Relaxed structures from a DFT study of P on Ge's site at the 90° Shockley partial in Ge (Fd-3m)

They can include metastable forms and reference structures, such as a clean host or a free molecule. Learned potentials proposed many of the starting structures, and made any amorphous part.

The defect in the dipole's cell (Ge575P, charge -1), relaxed in r2SCAN:
576
Lattice="19.6666 -19.7399 -0.006 21.9507 19.7399 -0.0039 0 0 16.0607" pbc="T T T"
Ge 17.181 -13.568 0.034
Ge 24.107 -13.559 0.038
Ge 19.493 -12.744 0.03
Ge 26.373 -12.686 0.031
Ge 12.45 -10.298 0.025
Ge 7.801 -6.955 0.048
Ge 10.131 -6.047 0.044
Ge 32.078 3.485 0.029
Ge 32.067 6.017 0.029
Ge 34.401 6.933 0.031
Ge 27.414 9.452 0.001
Ge 22.746 10.279 -0.006
Ge 29.755 10.279 0.024
Ge 15.829 12.714 0.011
Ge 22.713 12.742 0.029
Ge 18.1 13.574 0.024
Ge 25.026 13.561 0.041
Ge 21.94 -16.858 0.086
Ge 17.28 -16.03 0.068
Ge 10.121 -3.523 0.068
Ge 33.164 -2.99 0.065
Ge 5.279 -2.873 0.105
Ge 39.595 -0.416 0.137
Ge 36.922 2.867 0.069
Ge 9.041 3.03 0.115
Ge 4.542 3.728 0.094
Ge 17.999 16.028 0.064
Ge 24.924 16.023 0.079
Ge 20.271 16.864 0.076
Ge 2.594 0.421 0.18
Ge 37.215 0.4 0.156
Ge 4.947 -0.412 0.256
Ge 32.66 -0.607 0.377
Ge 9.491 0.652 0.544
Ge 30.322 -0.648 1.517
Ge 11.863 0.67 1.494
Ge 16.437 -0.414 1.78
Ge 29.776 -10.218 1.945
Ge 32.079 -7.067 1.932
Ge 27.524 -6.182 1.935
Ge 20.763 -3.705 1.921
Ge 27.584 -3.745 1.907
Ge 13.726 -3.632 1.902
Ge 29.895 -3.029 1.889
Ge 16.127 -2.865 1.902
Ge 23.092 -2.863 1.921
Ge 23.354 -0.408 1.881
Ge 18.795 0.413 1.854
Ge 25.697 0.426 1.861
Ge 19.094 2.865 1.903
Ge 26.06 2.87 1.922
Ge 12.307 3.052 1.867
Ge 28.472 3.614 1.917
Ge 21.428 3.707 1.922
Ge 14.619 3.759 1.885
Ge 14.677 6.2 1.926
Ge 16.978 7.002 1.945
Ge 10.122 7.108 1.942
Ge 12.429 10.255 1.943
Ge 13.668 -13.596 2.049
Ge 20.663 -13.565 2.043
Ge 15.993 -12.752 2.036
Ge 22.956 -12.733 2.038
Ge 15.968 -10.279 2.005
Ge 22.916 -10.278 1.997
Ge 18.297 -9.459 1.995
Ge 11.287 -9.432 2.034
Ge 25.207 -9.434 1.989
Ge 18.329 -6.993 1.958
Ge 25.225 -6.989 1.955
Ge 11.302 -6.92 2.04
Ge 20.657 -6.167 1.954
Ge 34.354 -6.231 2.02
Ge 13.659 -6.119 1.958
Ge 28.543 6.104 1.964
Ge 21.541 6.169 1.953
Ge 7.852 6.26 2.05
Ge 30.904 6.903 2.028
Ge 23.873 6.993 1.966
Ge 16.998 9.448 1.978
Ge 30.919 9.416 2.032
Ge 23.908 9.458 1.998
Ge 19.291 10.286 1.991
Ge 26.239 10.273 2.013
Ge 19.251 12.742 2.026
Ge 26.215 12.747 2.044
Ge 21.546 13.569 2.039
Ge 18.479 -16.853 2.081
Ge 20.77 -16.022 2.083
Ge 6.59 -6.153 2.061
Ge 34.289 -3.799 2.064
Ge 6.511 -3.676 2.098
Ge 36.519 -2.884 2.077
Ge 8.828 -2.771 2.114
Ge 40.732 0.422 2.136
Ge 33.374 2.764 2.077
Ge 5.692 2.895 2.112
Ge 35.695 3.669 2.067
Ge 7.912 3.828 2.11
Ge 21.44 16.026 2.076
Ge 23.733 16.853 2.092
Ge 1.469 -0.422 2.169
Ge 36.14 -0.433 2.214
Ge 6.061 0.443 2.285
Ge 33.742 0.312 2.356
Ge 8.437 -0.327 2.478
Ge 12.924 -0.311 3.58
Ge 29.289 0.307 3.647
Ge 26.882 -0.415 3.808
Ge 15.32 0.427 3.76
Ge 28.631 -7.017 3.945
Ge 30.945 -6.311 3.939
Ge 30.95 -3.91 3.916
Ge 17.276 -3.7 3.918
Ge 24.22 -3.688 3.926
Ge 19.635 -2.876 3.925
Ge 26.538 -2.861 3.91
Ge 12.556 -2.763 3.9
Ge 19.914 -0.42 3.872
Ge 22.263 0.426 3.896
Ge 29.65 2.76 3.919
Ge 15.666 2.875 3.886
Ge 22.562 2.88 3.927
Ge 17.985 3.698 3.912
Ge 24.924 3.703 3.939
Ge 11.257 3.937 3.9
Ge 18.09 6.158 3.949
Ge 11.261 6.34 3.938
Ge 13.574 7.049 3.936
Ge 17.188 -13.561 4.049
Ge 19.499 -12.738 4.044
Ge 26.374 -12.686 4.046
Ge 12.455 -10.289 4.041
Ge 19.464 -10.276 4.007
Ge 26.341 -10.252 4.001
Ge 14.793 -9.453 4.008
Ge 21.775 -9.447 4
Ge 28.63 -9.436 3.956
Ge 14.822 -6.968 3.971
Ge 21.805 -6.986 3.965
Ge 17.175 -6.167 3.96
Ge 24.115 -6.146 3.959
Ge 32.078 6.039 4.048
Ge 25.029 6.168 3.971
Ge 34.41 6.947 4.049
Ge 20.402 6.994 3.963
Ge 27.388 6.955 3.982
Ge 27.416 9.442 4.015
Ge 13.574 9.47 3.955
Ge 20.434 9.454 3.995
Ge 15.868 10.272 3.989
Ge 22.746 10.279 4.009
Ge 29.755 10.28 4.041
Ge 15.834 12.706 4.027
Ge 22.713 12.741 4.041
Ge 18.104 13.57 4.038
Ge 21.941 -16.857 4.098
Ge 17.292 -16.022 4.082
Ge 24.108 -13.558 4.052
Ge 7.8 -6.954 4.064
Ge 10.13 -6.047 4.06
Ge 10.119 -3.523 4.083
Ge 33.177 -3.014 4.097
Ge 5.28 -2.874 4.117
Ge 36.936 2.876 4.085
Ge 9.039 3.031 4.13
Ge 32.094 3.519 4.058
Ge 4.542 3.729 4.107
Ge 25.026 13.56 4.056
Ge 18.007 16.022 4.08
Ge 24.926 16.022 4.092
Ge 20.278 16.863 4.09
Ge 39.639 -0.413 4.154
Ge 2.598 0.422 4.178
Ge 37.285 0.416 4.188
Ge 4.949 -0.412 4.261
Ge 32.736 -0.632 4.489
Ge 9.486 0.652 4.56
Ge 11.858 0.67 5.511
Ge 30.4 -0.632 5.606
Ge 16.439 -0.414 5.794
Ge 20.779 -3.699 5.933
Ge 27.603 -3.728 5.925
Ge 13.725 -3.631 5.917
Ge 29.919 -3.016 5.907
Ge 16.126 -2.864 5.917
Ge 23.114 -2.857 5.933
Ge 23.42 -0.406 5.884
Ge 18.798 0.415 5.868
Ge 25.795 0.413 5.86
Ge 19.096 2.867 5.918
Ge 26.086 2.864 5.936
Ge 12.305 3.052 5.883
Ge 28.493 3.616 5.948
Ge 21.431 3.707 5.936
Ge 14.616 3.764 5.9
Ge 14.673 6.206 5.942
Ge 15.974 -10.272 6.02
Ge 22.922 -10.272 6.013
Ge 29.776 -10.215 5.962
Ge 18.303 -9.453 6.01
Ge 25.212 -9.426 6.004
Ge 32.085 -7.072 5.962
Ge 18.336 -6.988 5.972
Ge 25.235 -6.981 5.97
Ge 20.666 -6.161 5.968
Ge 27.535 -6.169 5.951
Ge 34.363 -6.243 6.037
Ge 13.66 -6.117 5.973
Ge 28.552 6.104 5.987
Ge 21.542 6.169 5.968
Ge 30.91 6.911 6.049
Ge 16.977 7.001 5.96
Ge 23.875 6.992 5.982
Ge 10.12 7.109 5.958
Ge 16.998 9.446 5.993
Ge 30.921 9.421 6.049
Ge 23.908 9.458 6.014
Ge 12.431 10.252 5.966
Ge 19.291 10.284 6.006
Ge 26.242 10.266 6.028
Ge 19.254 12.738 6.04
Ge 18.49 -16.847 6.095
Ge 20.779 -16.016 6.097
Ge 13.678 -13.586 6.064
Ge 20.67 -13.559 6.057
Ge 16.002 -12.744 6.052
Ge 22.961 -12.728 6.053
Ge 11.289 -9.428 6.051
Ge 11.302 -6.918 6.056
Ge 6.588 -6.152 6.077
Ge 34.311 -3.816 6.088
Ge 6.509 -3.675 6.114
Ge 36.536 -2.887 6.092
Ge 8.826 -2.771 6.13
Ge 40.782 0.432 6.142
Ge 33.396 2.774 6.094
Ge 5.689 2.895 6.127
Ge 35.711 3.681 6.084
Ge 7.909 3.828 6.126
Ge 7.851 6.26 6.066
Ge 26.215 12.742 6.06
Ge 21.549 13.566 6.053
Ge 21.447 16.022 6.089
Ge 23.738 16.853 6.104
Ge 1.499 -0.42 6.178
Ge 36.211 -0.429 6.225
Ge 6.05 0.442 6.3
Ge 33.842 0.336 6.402
Ge 8.429 -0.327 6.494
Ge 12.922 -0.311 7.594
Ge 29.39 0.275 7.809
Ge 15.317 0.428 7.771
Ge 30.971 -3.878 7.944
Ge 17.28 -3.698 7.929
Ge 24.234 -3.682 7.942
Ge 19.64 -2.873 7.934
Ge 12.555 -2.763 7.915
Ge 26.554 -2.849 7.931
Ge 19.931 -0.419 7.877
Ge 26.943 -0.409 7.851
Ge 22.29 0.422 7.893
Ge 29.671 2.748 7.95
Ge 15.665 2.875 7.898
Ge 22.57 2.878 7.938
Ge 17.984 3.7 7.926
Ge 24.933 3.696 7.948
Ge 11.256 3.937 7.915
Ge 19.469 -10.271 8.023
Ge 26.345 -10.246 8.016
Ge 14.796 -9.45 8.023
Ge 21.779 -9.442 8.015
Ge 28.633 -9.426 7.972
Ge 14.825 -6.965 7.985
Ge 21.811 -6.982 7.98
Ge 28.638 -7.005 7.963
Ge 30.95 -6.284 7.962
Ge 17.178 -6.165 7.974
Ge 24.121 -6.14 7.974
Ge 18.089 6.159 7.964
Ge 25.033 6.163 7.984
Ge 11.261 6.34 7.954
Ge 27.393 6.947 8.004
Ge 20.401 6.995 7.977
Ge 13.573 7.05 7.956
Ge 27.418 9.438 8.034
Ge 13.574 9.473 7.979
Ge 20.433 9.455 8.011
Ge 15.871 10.267 8.007
Ge 22.746 10.281 8.024
Ge 15.839 12.698 8.046
Ge 21.94 -16.856 8.116
Ge 17.303 -16.015 8.097
Ge 17.197 -13.554 8.064
Ge 24.109 -13.555 8.068
Ge 19.506 -12.732 8.059
Ge 26.375 -12.682 8.062
Ge 12.458 -10.286 8.056
Ge 7.799 -6.954 8.079
Ge 10.13 -6.047 8.076
Ge 10.117 -3.522 8.099
Ge 33.211 -2.994 8.106
Ge 5.278 -2.873 8.134
Ge 36.953 2.882 8.099
Ge 9.038 3.031 8.146
Ge 32.108 3.522 8.075
Ge 4.542 3.73 8.124
Ge 32.087 6.04 8.063
Ge 34.417 6.951 8.066
Ge 29.754 10.28 8.057
Ge 22.712 12.743 8.059
Ge 18.109 13.563 8.053
Ge 25.025 13.562 8.07
Ge 18.019 16.013 8.093
Ge 24.923 16.024 8.108
Ge 20.289 16.86 8.102
Ge 39.697 -0.412 8.151
Ge 2.592 0.422 8.207
Ge 37.376 0.431 8.172
Ge 4.944 -0.411 8.285
Ge 32.816 -0.601 8.475
Ge 9.484 0.652 8.575
Ge 11.857 0.669 9.526
Ge 30.513 -0.62 9.845
Ge 16.44 -0.414 9.801
Ge 20.775 -3.699 9.945
Ge 27.614 -3.717 9.947
Ge 13.726 -3.631 9.93
Ge 29.932 -2.997 9.945
Ge 16.128 -2.864 9.929
Ge 23.108 -2.859 9.942
Ge 23.411 -0.408 9.899
Ge 18.799 0.414 9.87
Ge 25.781 0.409 9.869
Ge 19.096 2.866 9.929
Ge 12.305 3.051 9.897
Ge 21.43 3.707 9.944
Ge 14.617 3.759 9.914
Ge 15.978 -10.268 10.035
Ge 22.922 -10.271 10.028
Ge 29.777 -10.213 9.977
Ge 18.305 -9.451 10.025
Ge 25.213 -9.424 10.02
Ge 32.077 -7.051 9.989
Ge 18.336 -6.986 9.986
Ge 25.237 -6.977 9.986
Ge 20.665 -6.16 9.981
Ge 27.536 -6.159 9.968
Ge 13.66 -6.118 9.988
Ge 26.083 2.859 9.952
Ge 28.497 3.593 9.973
Ge 28.555 6.088 10.012
Ge 14.676 6.2 9.955
Ge 21.542 6.169 9.98
Ge 16.978 7.002 9.977
Ge 23.874 6.992 9.993
Ge 10.121 7.111 9.973
Ge 16.998 9.447 10.013
Ge 23.908 9.457 10.028
Ge 12.427 10.267 9.986
Ge 19.292 10.285 10.024
Ge 26.239 10.272 10.04
Ge 18.486 -16.85 10.116
Ge 20.775 -16.019 10.116
Ge 13.689 -13.58 10.079
Ge 20.668 -13.561 10.075
Ge 16.008 -12.739 10.067
Ge 22.96 -12.728 10.069
Ge 11.289 -9.43 10.066
Ge 11.302 -6.919 10.07
Ge 6.588 -6.151 10.093
Ge 34.365 -6.244 10.052
Ge 34.312 -3.824 10.1
Ge 6.508 -3.675 10.13
Ge 36.541 -2.897 10.097
Ge 8.825 -2.771 10.146
Ge 33.426 2.765 10.091
Ge 5.689 2.896 10.144
Ge 35.722 3.691 10.099
Ge 7.91 3.829 10.142
Ge 7.852 6.262 10.081
Ge 30.91 6.906 10.062
Ge 30.921 9.418 10.064
Ge 19.253 12.74 10.061
Ge 26.213 12.747 10.073
Ge 21.547 13.569 10.071
Ge 21.444 16.026 10.11
Ge 23.735 16.854 10.124
Ge 1.483 -0.42 10.21
Ge 36.317 -0.434 10.18
Ge 40.756 0.425 10.185
Ge 6.051 0.443 10.319
Ge 34.017 0.358 10.33
Ge 8.43 -0.327 10.511
Ge 12.925 -0.311 11.608
Ge 15.323 0.426 11.785
Ge 17.277 -3.701 11.943
Ge 19.636 -2.876 11.947
Ge 26.516 -2.869 11.944
Ge 12.557 -2.763 11.929
Ge 19.912 -0.421 11.885
Ge 26.828 -0.427 11.905
Ge 29.228 0.256 11.861
Ge 22.26 0.424 11.895
Ge 15.667 2.873 11.912
Ge 22.56 2.878 11.95
Ge 17.986 3.697 11.94
Ge 11.257 3.937 11.93
Ge 19.463 -10.278 12.038
Ge 26.342 -10.248 12.032
Ge 14.793 -9.455 12.038
Ge 21.773 -9.449 12.031
Ge 28.631 -9.43 11.987
Ge 14.822 -6.969 12
Ge 21.801 -6.99 11.995
Ge 28.631 -7.009 11.978
Ge 30.936 -6.272 11.998
Ge 17.174 -6.168 11.988
Ge 24.109 -6.15 11.988
Ge 30.975 -3.86 11.972
Ge 24.205 -3.695 11.956
Ge 29.648 2.73 12.001
Ge 24.922 3.7 11.956
Ge 18.09 6.157 11.979
Ge 25.029 6.167 11.997
Ge 11.262 6.339 11.968
Ge 13.576 7.045 11.967
Ge 20.402 6.993 11.992
Ge 27.385 6.961 12.01
Ge 27.415 9.447 12.043
Ge 13.577 9.465 11.986
Ge 20.433 9.454 12.027
Ge 15.869 10.273 12.026
Ge 22.746 10.28 12.039
Ge 21.94 -16.857 12.133
Ge 17.29 -16.026 12.116
Ge 17.189 -13.564 12.081
Ge 24.108 -13.557 12.084
Ge 19.499 -12.739 12.076
Ge 26.374 -12.683 12.077
Ge 12.454 -10.294 12.071
Ge 7.8 -6.954 12.095
Ge 10.13 -6.047 12.091
Ge 10.119 -3.522 12.114
Ge 33.205 -2.952 12.088
Ge 32.637 -0.562 12.139
Ge 36.937 2.867 12.118
Ge 32.099 3.492 12.077
Ge 4.541 3.729 12.141
Ge 32.079 6.019 12.07
Ge 34.409 6.94 12.077
Ge 29.755 10.28 12.071
Ge 15.834 12.708 12.067
Ge 22.712 12.742 12.074
Ge 18.105 13.57 12.073
Ge 25.025 13.562 12.086
Ge 18.008 16.022 12.114
Ge 24.922 16.024 12.126
Ge 20.28 16.863 12.125
Ge 5.278 -2.873 12.151
Ge 39.646 -0.414 12.203
Ge 2.59 0.421 12.229
Ge 37.293 0.405 12.236
Ge 9.04 3.031 12.161
Ge 4.944 -0.411 12.303
Ge 9.487 0.652 12.59
Ge 11.861 0.669 13.54
P 30.242 -0.614 13.827
Ge 16.441 -0.415 13.819
Ge 13.727 -3.632 13.946
Ge 16.128 -2.865 13.945
Ge 29.866 -2.946 13.941
Ge 23.338 -0.408 13.916
Ge 18.799 0.412 13.889
Ge 25.673 0.424 13.886
Ge 19.095 2.865 13.945
Ge 12.306 3.051 13.912
Ge 14.619 3.759 13.929
Ge 15.968 -10.281 14.05
Ge 22.918 -10.275 14.043
Ge 29.776 -10.218 13.99
Ge 18.296 -9.46 14.04
Ge 25.208 -9.429 14.035
Ge 32.084 -7.082 13.988
Ge 18.328 -6.994 14.002
Ge 25.225 -6.983 14.002
Ge 20.657 -6.168 13.997
Ge 27.526 -6.174 13.983
Ge 13.66 -6.119 14.003
Ge 20.762 -3.706 13.962
Ge 27.572 -3.733 13.958
Ge 23.091 -2.864 13.961
Ge 26.057 2.868 13.967
Ge 28.462 3.64 13.973
Ge 21.428 3.706 13.961
Ge 28.541 6.12 14.019
Ge 14.677 6.2 13.97
Ge 21.542 6.168 13.996
Ge 16.979 7 13.992
Ge 23.873 6.993 14.008
Ge 10.121 7.107 13.987
Ge 16.998 9.446 14.028
Ge 23.908 9.458 14.043
Ge 12.432 10.244 13.995
Ge 19.291 10.286 14.039
Ge 18.483 -16.852 14.132
Ge 20.773 -16.021 14.132
Ge 13.666 -13.605 14.093
Ge 20.665 -13.564 14.09
Ge 15.99 -12.756 14.082
Ge 22.957 -12.731 14.085
Ge 11.288 -9.432 14.08
Ge 11.302 -6.92 14.085
Ge 6.589 -6.152 14.107
Ge 34.348 -6.219 14.065
Ge 34.288 -3.785 14.099
Ge 6.51 -3.675 14.145
Ge 36.519 -2.879 14.117
Ge 33.373 2.74 14.109
Ge 35.689 3.659 14.112
Ge 7.851 6.259 14.096
Ge 30.908 6.9 14.07
Ge 30.921 9.414 14.077
Ge 26.239 10.273 14.055
Ge 19.252 12.742 14.076
Ge 26.214 12.747 14.089
Ge 21.547 13.568 14.087
Ge 21.44 16.025 14.126
Ge 23.732 16.853 14.141
Ge 8.828 -2.771 14.161
Ge 1.478 -0.421 14.23
Ge 36.078 -0.437 14.215
Ge 40.749 0.424 14.207
Ge 5.69 2.895 14.159
Ge 7.911 3.827 14.157
Ge 33.642 0.266 14.252
Ge 6.054 0.442 14.334
Ge 8.433 -0.326 14.526
Ge 12.928 -0.312 15.624
Ge 29.08 0.274 15.709
Ge 15.324 0.426 15.802
Ge 30.937 -3.887 15.949
Ge 12.558 -2.763 15.945
Ge 19.902 -0.422 15.913
Ge 26.73 -0.434 15.888
Ge 22.245 0.427 15.932
Ge 15.667 2.873 15.929
Ge 11.258 3.936 15.945
Ge 26.339 -10.252 16.045
Ge 21.768 -9.454 16.046
Ge 28.629 -9.438 16.001
Ge 14.819 -6.972 16.016
Ge 21.794 -6.995 16.011
Ge 28.626 -7.02 15.99
Ge 30.934 -6.295 15.972
Ge 17.172 -6.17 16.005
Ge 24.101 -6.158 16.006
Ge 17.274 -3.703 15.961
Ge 24.191 -3.704 15.976
Ge 19.632 -2.878 15.967
Ge 26.499 -2.883 15.962
Ge 29.615 2.726 15.952
Ge 22.554 2.88 15.97
Ge 17.986 3.696 15.956
Ge 24.914 3.706 15.978
Ge 18.091 6.156 15.995
Ge 25.026 6.171 16.014
Ge 11.262 6.339 15.983
Ge 13.577 7.042 15.983
Ge 20.402 6.993 16.008
Ge 27.381 6.969 16.028
Ge 13.578 9.462 16.002
Ge 20.434 9.454 16.042
Ge 15.867 10.277 16.036
Ge 19.458 -10.282 16.053
Ge 14.789 -9.459 16.053
